N dangling bond (backed by three Ga) with S in place of the N near the interface of Al2SiO5 on GaN(0001), 1.2 Å deep in GaN, interface 2, N-face (000-1) GaN/Al<sub>2</sub>SiO<sub>5</sub>
functional: HSE06
remark: one site in one model
net magnetic moment (spin only) in charge state +2: 0.00 Bohr magnetons
d<sub>min</sub> of the S atom (bond to Ga, q = +2): 2.201 angstrom
intrinsic atomic orbital charge, S atom, q = +2: -0.14 e

NO on S's site in free-standing monolayer 2H-MoS2
functional: HSE06
remark: the same atoms are lower as another defect; such sites, shapes and spins missed their lab check
μ<sub>spin</sub>, net, at charge +1: 0.0 Bohr magnetons
μ<sub>spin</sub>, net, at charge 0: 1 Bohr magnetons
μ<sub>spin</sub>, net, at charge -1: 0.0 Bohr magnetons